DFT results

ordered InAs₀.₅P₀.₅ in Cm / r2SCANh / mixing enthalpy with respect to P63mc InP and P63mc InAs: 5.673 meV per atom
NaAgFeBr4 in P2/m / LAK (remark: doubtful: it includes the strain energy of another functional's geometry) / ΔEf: -1.10 eV/atom
Mn3Si4 in I4/mmm / PBEsol / ΔEf: -0.50 eV/atom
BeCd₃S₄ in P4̄3m, under biaxial strain of +1% in the (001) plane, other dimensions fixed / M08-HX / computed bandgap: 4.78 eV